Simulation summary

Bi2Se (space group P-3m1, trigonal) by r2SCAN+rVV10 → volume 31.7 Å³/atom
palmierite-type Sr3(PO4)2, (0001) facet, against: SiC by r²SCAN → semilocal ionisation energy 4.57 eV, semilocal electron affinity -1.85 eV
Na5InTe3 (space group P2_1/c, monoclinic) by r2SCANh → volume 31.7 Å³/atom
Zr5Ge2 (space group C2/c), (312) surface by r²SCAN (remark: perhaps lowered by a distortion) → surface energy 1.71 J/m2
RbNb4O10 (space group P-1, triclinic) by r²SCAN → mean surface energy of the equilibrium shape 0.34 J/m², share of the equilibrium shape on its main form of face 62 %, flatness of the equilibrium shape 3.45, elongation of the equilibrium shape 1.05, sphericity of the equilibrium shape 0.69, formation energy of a 5 nm particle -2.748 eV per atom
Mg2P7Br (space group P-31m, trigonal) by r²SCAN → net magnetic moment 0.00 μB/atom
PbNd4Te3 (space group I4/mmm, tetragonal) by r2SCAN+rVV10 → density 7.53 g/cm³, energy above competing phases -5 meV/atom, states at Fermi level 0.40 per eV per atom
BaIr2GaAl (space group P4/nmm), (001) surface by r2SCAN+rVV10 → work function 2.43 eV